First-principles data

We ran r²SCAN on a nearest-neighbor Zn_Ga–F_i pair in wurtzite GaN (charge -1, Cs symmetry, local vibrational mode: the 5th highest of 6, in a phonon gap) (remark: its lab check passed, but had no case like this) and found that its harmonic vibrational wavenumber is 435 1/cm and its harmonic vibrational frequency with one ¹⁴N atom 2.20 Å from the defect's F replaced by ¹⁵N is 426 1/cm.
We ran r²SCAN ΔSCF on r²SCAN+rVV10 geometries on a Cl atom (bonded to Si of the surface) of reacted Cl2 (split into Cl (on Ge) and Cl (on Si)) on dimer-reconstructed Si0.5Ge0.5(100) bearing OH on Si and H on Ge in all dimers, in an alternating left-right pattern along the row (coverage 0.82 per nm²) (remark: not checked against measurements; one random arrangement of the alloy; other products may be lower) and found that its Cl 2p3/2 binding energy minus that of Cl bonded to Cl in gaseous Cl2 is -4.25 eV, its Cl 2p3/2 initial-state shift vs Cl bound to Cl in gaseous Cl2 is -1.78 eV and its final-state contribution to the Cl 2p3/2 core-level shift relative to Cl bonded to Cl in gas-phase Cl2 is -2.47 eV.
We ran LDA on B3-type GaN with Cr at 16.7% cation-site occupancy (stress-free, one quasi-random Ga40Cr8N48 cell) (remark: not checked against measurements) and found that its a is 4.451 Å.
When the reaction Ru(dmbd)(CO)3* → Ru(CH3C(CH2)C(CH2)CH2)(CO)3* + H* on Al-terminated RuAl(100) precovered with 1.9 CH3CH(CH2)CH3 per nm² (1.61 nm² cell, dmbd: 2,3-dimethylbutadiene) is calculated with harmonic transition-state theory on r²SCAN+rVV10//rev-vdW-DF2 (remark: the same calculation in rev-vdW-DF2 missed its lab check on clean surfaces' barriers; DFT didn't follow the whole path; may be too fast, as any rise to the separated fragments isn't counted), the log10 of the forward rate constant in s⁻¹ at 200 °C is 0.8, the log10 of the forward rate constant in s⁻¹ at 300 °C is 2.7 and the log10 of the forward rate constant in s⁻¹ at 400 °C is 4.1.
We ran r²SCAN with HSE06 band edges on the point defect P_Se in Zn4SeS3 in P-43m, no. 215 (an ordered alloy, in the growth that favours it most, with chemical potentials relative to the elements of -0.4 eV for P and -1.5 eV for Se) (remark: an unsure finite-size correction; not checked against measurements) and found that its defect formation energy of the +4 charge state for EF at the valence band edge is 1.92 eV.
We ran r²SCAN ΔSCF on an O atom (bonded to 1 Al at 1.82 Å, 1 Hf at 2.05 Å and 1 W at 2.12 Å; bonded to the added Al; 1.3 Å outside the electrode's outer plane) at Al on W's site (in the electrode's outer plane) in a stack of W(110)/a-HfO2/W(110) MIM structure with 6.2 added oxygen atoms per nm² (remark: atoms' shifts narrowly missed their lab check; one small model of the interface; the stack has a lower, rebuilt form; the shift's zero is unsure by a few tenths of an eV) and found that its O 1s binding energy minus its average over sites 3 to 5.5 Å from the metal in amorphous HfO2 without the defect is -0.66 eV.
We ran ωB97M-V//r²SCAN+rVV10 on the reaction O-H* + Ti(OtBu)4 → O-Ti(OtBu)3* + tBuOH (first ligand exchange) on hydroxylated anatase TiO2(001) with 4.7 terminal OH/nm² (1.28 nm² cell) (remark: not checked against measurements; crowded by its periodic images) and found that its reactant adsorption energy (negative if bound) is -1.38 eV.
We ran HSE06 on a nearest-neighbor Ca_Al–Zr_Al pair in w-AlN (in its lowest form at each charge) (remark: not checked against measurements) and found that its shift of the defect formation energy on -1.5% hydrostatic volume change, q = -1, Fermi level pinned at the valence band maximum is 438 meV, its shift of the defect formation energy on +1.5% hydrostatic volume change, q = -1, Fermi level pinned at the valence band maximum is -429 meV, its strain-induced shift in formation energy under -2% in-plane biaxial strain on (001), q = -1, EF = E_VBM is 1344 meV, its strain-induced shift in formation energy under +2% in-plane biaxial strain on (001), q = -1, EF = E_VBM is -1356 meV, its change in defect formation energy at -1% strain under uniaxial stress along [100] for charge state -1, most favorable orientation, Fermi level at the VBM is 228 meV and its change in defect formation energy at +1% strain under uniaxial stress along [100] for charge state -1, most favorable orientation, Fermi level at the VBM is -268 meV.